Crystal  Symmetry  Functional  Plasma energy [eV]  Root-mean-square Fermi velocity [×10⁵ m/s]  Bulk resistivity × electron mean free path [×10⁻¹⁶ Ω m²]  ωp,min [eV]  ωp,max [eV]  Resistivity × MFP along the best axis [×10⁻¹⁶ Ω m²]
Ca2Rh3Au  R-3m  r2SCAN  3.31  3.62  19.0  1.82  3.84  14.5